Simulation summary

CsRhSe2 [R-3m]; DFT-HSE06; calculated E_gap: 1.8 eV
Ag7Cd [Fmmm]; DFT-HSE06; E_form: 0.0 eV/atom
GdOH [R-3m]; DFT-HSE06; average electron effective mass: 0.68 m0
tungsten(VI) oxide [P6/mmm]; rVV10; spectral reflectance at 589 nm: 32.41 %; index of refraction n for 589 nm light: 3.443; extinction coefficient κ (λ = 589 nm): 0.795; index of refraction n for 193 nm light: 1.649; extinction coefficient κ (λ = 193 nm): 1.292; vs experiment: WO3 (P21/c): refractive index 2.3
chlorine [Pbca], at 8 GPa; DFT (LDA); hole eff. mass (directional harmonic avg.): 0.971 m0
C7H7ClN2O [P-1]; r2SCAN+D3(BJ); bulk modulus B: 15 GPa
CoFe3Ni4 [P4/mmm], +3% shear strain between [100] and [001]; DFT-r2SCAN; magnetic moment: 1.7 μB/atom
MnFeNi6 [P4/mmm], at 4 GPa; DFT-PBEsol; magnetic moment: 1.2 μB/atom